Simulation summary

| Formula | Space group | Theory | Result |
|---|---|---|---|
| NaCdInF6 | #102 | r2SCAN shifted to the HSE06 gap | direct absorption onset at α = 1 μm⁻¹ 6.82 eV; calculated blueshift of the absorption onset from the bandgap 0.72 eV; direct absorption onset at α = 10 μm⁻¹ 7.32 eV; α at 589 nm (direct transitions only) 0.00 per μm; ideal solar cell efficiency η (thickness L = 0.5 μm, direct absorption) 0.0 % |
| ZnSc2Te4 | Fd-3m | r2SCAN+rVV10 | total DOS at the Fermi energy calculated with SOC 0.05 per eV per atom |